the aqueous cleavage of the Ga-N bond of GaCl2(H2O)-NHGa(OH)2(H2O) (a cluster model of GaN) by H3PO4, 3 further explicit waters, etchant at 1 mol/L, a path on which the metal first binds the new group | PBE0-D3(BJ)/SMD//B3LYP-D4 (remark: this method missed its lab check; includes the metal's uptake of water; the metal may hold too few waters; forms with a further bridge, which can be much lower, were left out) | Gibbs free energy of the reactant complex relative to the separated reactants at 25 °C: -17.7 kJ/mol | first transition-state free energy referenced to the reactants at infinite separation (gallium–oxygen bond formation, 25 °C): 11.1 kJ/mol | ΔG(INT) relative to isolated reactants (bond unbroken, new metal-bound group other than H₂O, T = 25 °C): -28.7 kJ/mol | Gibbs free energy of TS2 (Ga–N bond cleavage) relative to the separated reactants at 25 °C: 34.8 kJ/mol | relative free energy of the product complex (PC) at 25 °C, with the sum of the isolated reactants set to zero: -43.7 kJ/mol
a shorted capacitor of polar (Pca21) Hf0.5Zr0.5O2 (001) between Mo(110) electrodes, 8 cation planes thick, ordered alloy, bcc Mo strained to fit the film, abrupt single-domain model, polarization counted from cubic fluorite, with Sr in place of all the outermost cations and 1 O removed for each outermost cation at its top interface, polarized toward the top interface | PBEsol on r2SCAN+rVV10 geometries (remark: not checked against measurements; the film became distorted at an interface) | Ez in the film (+z along the out-of-plane polarization): 3.8 MV/cm
α-alumina (R-3c), hydrogen–gallium defect pair (H_{i}–Ga_{Al}), μ_tot(q = -1) = 0 μB, μ_tot(q = -2) = 1 μB | DD-r2SCAN (remark: such values missed their lab check) | Franck–Condon relaxation energy in charge state -1 after a vertical transition from charge state -2: 1.85 eV | Huang–Rhys factor for lattice relaxation after the charge-state change -2 → -1, evaluated in charge state -1: 34 | ħΩ (charge -1, -1/-2 configuration coordinate): 48 meV | ħΩ (charge -2, -1/-2 configuration coordinate): 46 meV | emission FWHM at 0 K for hole capture in charge state -2: 0.74 eV
self-trapped holes (a peroxide at charge +2) in amorphous In-Zn oxide (In:Zn = 5:1), average taken over sites lying at the VB edge EV | HSE06 hybrid DFT (remark: a learned potential made the glass; not checked against measurements, and a related check on crystals missed) | transition level ε(2+/0) measured down from the CBM: 0.92 eV | transition level ε(2+/0) measured from the VBM: 0.99 eV
the reaction CH3OH* → CH3* + OH* on Ru(0001) precovered with 2.9 PF3 per nm², 1.02 nm² cell | r2SCAN+rVV10//rev-vdW-DF2 (remark: not checked against measurements) | surface reaction energy ΔE, each adsorbate in its own cell: -0.96 eV
OH/H-terminated Si0.5Ge0.5(100) (OH on Si and H on Ge of each dimer, alternating sides along the row), Ti atom (in Cl3Ti; bonded to 3 Cl, and to O of the surface) of the adsorbed product of the step O-H* + TiCl4 → O-TiCl3* + HCl, surface coverage 0.82 nm⁻² | PBEsol ΔSCF on r2SCAN+rVV10 geometries (remark: not checked against measurements; one random arrangement of the alloy; the product may have lower forms; less sure, as electrons probably drifted into a level that the hole pulls down; less sure for a transition metal in a compound) | Ti 2p3/2 chemical shift referenced to the titanium atom bonded to 4 Cl in the free TiCl4 molecule: -3.55 eV
surface reaction SiHCl3(a) → SiHCl2(a) + Cl(a) on the Si termination of CoSi2(111) in the presence of 16.1 preadsorbed Si atoms per nm², A = 1.12 nm² | harmonic transition-state theory on RPBE//rev-vdW-DF2 (remark: the reactant is unbound in this method, so this means little) | 200 °C forward rate constant, log10(k/s⁻¹): 1.3 | 300 °C forward rate constant, log10(k/s⁻¹): 3.3 | 400 °C forward rate constant, log10(k/s⁻¹): 4.6
gaseous Ru(allyl)Br, name: (allyl)bromoruthenium | binary-encounter-Bethe (BEB) theory on G0W0 levels//ωB97X-D3(BJ) (remark: not checked against measurements) | total electron ionization (EI) cross-section maximum: 18.9 Å² | electron impact energy at maximum σ_ion: 68 eV
polar o-HfO2 co-doped on the cation sublattice with La (3.12%) and P (3.12%), fully relaxed Hf30LaPO64 supercell, one special quasi-random structure | r2SCAN meta-GGA (remark: not checked against measurements) | a-axis length: 5.271 angstrom | unit-cell edge b: 5.046 angstrom | lattice parameter c: 5.097 angstrom
O vacancy with 2 N in place of 2 O beside it near the interface of monoclinic HfO2(001) on amorphous SiO2, located in the monoclinic-phase HfO2, 0.7 Å off interface #1 | HSE06 hybrid DFT (remark: one site in one model; a metastable level; involves a charge at which two N have bonded as N2 or its anion; the defect moves or rebonds away from this site; a nearby site is lower; a lower state of another sort isn't counted; this method missed its lab check) | defect level (+4/+3) measured from the valence band edge of monoclinic HfO2: 1.51 eV
CH2CC(O)O* dissociation to CHCC(O)O* + H* at the (100) surface of iridium | RPBE//rev-vdW-DF2 | energy barrier for the surface reaction from the adsorbed initial state: 0.53 eV
reaction Pt(CH3)3(Cp)* → Pt(CH2)(CH3)2(Cp)* + H* on Si-terminated PtSi(011) (axes b < a < c) precovered with 3.8 CH3 per nm², A = 1.58 nm² | r2SCAN+rVV10//rev-vdW-DF2 (remark: the same calculation in rev-vdW-DF2 missed its lab check on clean surfaces' barriers) | energy barrier for the surface reaction from the adsorbed initial state: 2.28 eV | transition-state energy relative to the gas-phase reactant: 0.35 eV
AlN(0001) slab with three F adatoms per four first-layer Al atoms, C atom (in C2H5; bonded to 3 H and C, and to Al of the surface) of reacted ZnEt2 (split into C2H5Zn (on F) and C2H5 (on Al)), surface coverage 1.00 nm⁻² | r2SCAN ΔSCF on r2SCAN+rVV10 geometries (remark: its lab check passed, but had no case like this; the slab has an unscreened polarization field; the slab's own field lowers the top's lines by roughly 0.55 eV against the substrate's; other products may be lower) | BE(C 1s) relative to E_vac of the surface prior to adsorption (single-line experimental calibration): 290.83 eV
reaction Ni(dmap)* → Ni* + dmap* on Al-terminated Ni2Al3(10-11), dmap: 1-dimethylamino-2-propoxide | r2SCAN+rVV10//rev-vdW-DF2 (remark: the same calculation in rev-vdW-DF2 missed its lab check; an earlier saddle may be higher) | energy barrier for the surface reaction from the adsorbed initial state: 0.90 eV
the aqueous cleavage of the Si-O bond of Si(OH)3-OSi(NH2)3 (a cluster model of silicon oxynitride) by H3PO4, 3 further explicit waters, etchant at 1 mol/L, associative path | ωB97M-V/C-PCM//B3LYP-D4 (remark: this method missed its lab check) | Gibbs free energy of the reactant complex relative to the separated reactants at 25 °C: -25.5 kJ/mol | first transition-state free energy referenced to the reactants at infinite separation (silicon–oxygen bond formation, 25 °C): 19.2 kJ/mol | free energy ΔG of the reaction intermediate referenced to infinitely separated reactants (adduct, 25 °C): 4.1 kJ/mol | free energy of the second transition state (Si–O bond breaking and 2 hydrogen transfers) with respect to the isolated reactants at 25 °C: 45.6 kJ/mol | relative free energy of the product complex (PC) at 25 °C, with the sum of the isolated reactants set to zero: -12.1 kJ/mol
indium gallium oxide (amorphous, 1 In per 2 Ga), O atom (bonded to 3 Ga at 1.84 to 1.89 Å), melt-quench model no. 6, without defects | HSE06 on r2SCAN geometries (remark: such values missed their lab check; a learned potential made the glass) | C_Q(¹⁷O): 5.12 MHz
gaseous CF3CF2CHF2, name: 1,1,1,2,2,3,3-heptafluoropropane | G0W0@ωB97X-D3(BJ)//ωB97X-D3(BJ) | binding energy of occupied level 7 counted down from the HOMO, degenerate levels counted once: 17.9 eV | binding energy of occupied level 8 counted down from the HOMO, degenerate levels counted once: 19.7 eV
AlSb (F-43m) with C replacing 1.56% of the Sb atoms (2.7×10²⁰ cm⁻³), ordered doping with neutral centers, lattice parameters constrained to undoped r2SCAN+rVV10 values, excluding spin-orbit coupling | r2SCAN meta-GGA (remark: the same calculation in HSE06 missed its lab check) | calculated band gap change of the undoped host at the same hole concentration in a jellium background: 0.009 eV | hole effective mass from the plasma frequency (undoped host in jellium, same p): 0.401 m_0 | unscreened plasma energy of the pristine host with as many holes and a uniform compensating background charge: 0.959 eV
H/TiN(100) at a coverage of 2.8 atoms/nm² on the initially bare surface, recoil ejection of TiH from the surface, recoil: 8.873 eV to whole TiH, direction: outward normal, Ti-N bonds to surface: 5, depth of group's Ti below highest atom: 1.74 Å, cell: 0.71 nm², temperature: 0 K, one trajectory | r2SCAN molecular dynamics | potential energy gained by the system at time 8.8 fs: 0.80 eV | potential energy gained by the system at time 19.3 fs: 2.75 eV | potential energy gained by the system at time 29.8 fs: 4.78 eV | potential energy gained by the system at time 44.8 fs: 6.05 eV | potential energy gained by the system at time 64.3 fs: 7.22 eV | potential energy gained by the system at time 91.3 fs: 7.84 eV
zero-bias junction of w-Ga0.67Sc0.33N(0001) with N-terminated ZrN(111) on both sides, interface with P oriented away from the electrode, 8 cation planes in the film, ordered zigzag chains of minority cations, film's in-plane lattice imposed on NaCl-type ZrN, abrupt monodomain model | r2SCAN+rVV10 (remark: not checked against measurements; an electrode reconstructed) | film–electrode spacing, measured from the outermost cations to the first electrode plane: 3.39 angstrom | intralayer buckling of the electrode's 1st layer: 0.22 angstrom | QTAIM charge per unit area on the closer half of the electrode: 3.56 e/nm² | average Bader charge of the film's outermost N atoms: -1.71 e | maximum N–cation rumpling at the film's termination (positive for N outward): 0.73 angstrom
W at the Σ19 (331)[1-10] symmetric tilt grain boundary in fcc Cu, substituting for Cu, 0.9 solute atoms per nm² | LAK + Landauer transport (remark: the same calculation in r2SCAN missed its lab check on pure metals' clean boundaries; may not be converged) | ΔγGB (specific resistance change from the clean GB): 0.284 fΩ m² | area-normalized resistance: 0.547 fΩ m² | mean probability of electron backscattering at the interface: 38.7 % | area-normalised Landauer conductance, G/A: 0.7068 ×10¹⁵ S/m²
the gas-phase protolysis NbF5 + CH3CH2OH → Nb(CH3CH2O)F4 + HF | transition-state theory with Eckart tunneling on CCSD(T)//ωB97X-D3(BJ) (remark: the same calculation in ωB97M-V missed its lab check on rates; overstated, as the saddle lies below the reactants; its basis overbinds saddles with such heavy atoms, so the barrier is probably too low) | decadic logarithm of the reaction rate constant in cm³ per molecule per second at 100 °C in the high-pressure limit: -13.1 | decadic logarithm of the reaction rate constant in cm³ per molecule per second at 200 °C in the high-pressure limit: -13.4 | decadic logarithm of the reaction rate constant in cm³ per molecule per second at 300 °C in the high-pressure limit: -13.6 | decadic logarithm of the reaction rate constant in cm³ per molecule per second at 400 °C in the high-pressure limit: -13.7
hexagonal lanthanum oxide (P-3m1), zirconium–nitrogen defect pair (Zr_{La}–N_{O}), charge +3, spin 1/2, on the O site with 4 La at a mean 2.39 Å, about C1 symmetry, nucleus: N with 1 O at 1.36 Å, 1 Zr at 2.25 Å and 3 La at 2.57 to 3.26 Å, part of the defect and with the most spin | HSE06 hybrid DFT | atomic p spin population ρp (PAW sphere): 0.438 electrons
gallium zinc oxide (amorphous, 1 Ga per 5 Zn), Zn atom (bonded to 4 O; 3.03 Å from the defect) at interstitial H (charge +1; as a hydroxyl; nearest metals Ga at 2.5 Å, Zn at 2.6 Å, Zn at 2.9 Å, Zn at 2.9 Å and Zn at 3.0 Å) | r2SCAN meta-GGA (remark: such values missed their lab check; a learned potential made the glass) | ⁶⁷Zn quadrupolar coupling constant C_Q: 24.2 MHz | asymmetry parameter of the nuclear quadrupole interaction: 0.58